DFT results

| crystal | symmetry | theory | result |
|---|---|---|---|
| Pd₂Pt₆Ga | #136 | r²SCAN | unscreened plasma energy of free electrons 4.73 eV; least unscreened plasma energy over polarisations 4.60 eV; plasmonic quality −ε1/ε2 at 633 nm 0.81; sunlight absorbed by an opaque piece 25 %; daylight through a 10 nm film 21 %; width of hyperbolic range 0.00 eV |
| Y₃Mg₃CuAgGa | #174 | r²SCAN | unscreened plasma energy of free electrons 3.05 eV; least unscreened plasma energy over polarisations 2.62 eV; lowest plasmon 12.26 eV; plasmonic quality −ε1/ε2 at 633 nm 0.45; sunlight absorbed by an opaque piece 36 %; daylight through a 10 nm film 27 % |
| Pd₅Ag₆ | #12 | r²SCAN | unscreened plasma energy of free electrons 4.95 eV; least unscreened plasma energy over polarisations 4.49 eV; plasmonic quality −ε1/ε2 at 633 nm 0.39; sunlight absorbed by an opaque piece 37 %; daylight through a 10 nm film 30 %; width of hyperbolic range 0.00 eV |
| BaMg₄Au | #51 | r²SCAN | unscreened plasma energy of free electrons 3.82 eV; least unscreened plasma energy over polarisations 2.41 eV; lowest plasmon 9.17 eV; plasmonic quality −ε1/ε2 at 633 nm 0.71; sunlight absorbed by an opaque piece 31 %; daylight through a 10 nm film 30 % |
| Ba₄Mg₃In | #123 | r²SCAN | unscreened plasma energy of free electrons 3.24 eV; least unscreened plasma energy over polarisations 2.58 eV; lowest plasmon 8.54 eV; plasmonic quality −ε1/ε2 at 633 nm 0.22; sunlight absorbed by an opaque piece 41 %; daylight through a 10 nm film 37 % |
| HfMnAu₄ | #123 | r²SCAN | unscreened plasma energy of free electrons 4.48 eV; least unscreened plasma energy over polarisations 3.80 eV; lowest plasmon 10.44 eV; sunlight absorbed by an opaque piece 48 %; daylight through a 10 nm film 28 %; width of hyperbolic range 0.00 eV |
| Fe₂Ge | #139 | r²SCAN | unscreened plasma energy of free electrons 6.42 eV; least unscreened plasma energy over polarisations 6.31 eV; lowest plasmon 19.44 eV; plasmonic quality −ε1/ε2 at 633 nm 0.21; sunlight absorbed by an opaque piece 37 %; daylight through a 10 nm film 27 % |
| Sc₃Ni | #71 | r²SCAN | unscreened plasma energy of free electrons 4.05 eV; least unscreened plasma energy over polarisations 3.78 eV; lowest plasmon 13.33 eV; plasmonic quality −ε1/ε2 at 633 nm 0.08; sunlight absorbed by an opaque piece 45 %; daylight through a 10 nm film 33 % |
| CuZnAl₂ | #166 | r²SCAN | unscreened plasma energy of free electrons 7.91 eV; least unscreened plasma energy over polarisations 5.98 eV; lowest plasmon 15.43 eV; plasmonic quality −ε1/ε2 at 633 nm 0.85; sunlight absorbed by an opaque piece 20 %; daylight through a 10 nm film 14 % |
| NbNiSi | Pnma | r²SCAN | unscreened plasma energy of free electrons 2.66 eV; least unscreened plasma energy over polarisations 2.26 eV; lowest plasmon 20.99 eV; sunlight absorbed by an opaque piece 47 %; daylight through a 10 nm film 21 %; width of hyperbolic range 0.00 eV |
| ScMoRh₆ | #123 | r²SCAN | unscreened plasma energy of free electrons 5.42 eV; least unscreened plasma energy over polarisations 4.97 eV; lowest plasmon 9.70 eV; plasmonic quality −ε1/ε2 at 633 nm 0.39; sunlight absorbed by an opaque piece 30 %; daylight through a 10 nm film 10 % |
| Y₆CSe₅ | #12 | r²SCAN | unscreened plasma energy of free electrons 3.76 eV; least unscreened plasma energy over polarisations 3.57 eV; lowest plasmon 16.54 eV; plasmonic quality −ε1/ε2 at 633 nm 0.03; sunlight absorbed by an opaque piece 56 %; daylight through a 10 nm film 76 % |